Simulation summary

crystal & symmetry & system & functional & remark & result \\
\hline
bismuth selenide chloride & P6_3mc, no. 186 & - & DD-RSH-CAM & - & calculated energy band gap 2.31 eV \\
Al4PAs2Sb & I-42m, no. 121 & uniaxial strain ε = +3% along [100] & PBEsol & without LO-TO splitting & top zone-centre optical mode 401 cm⁻¹ \\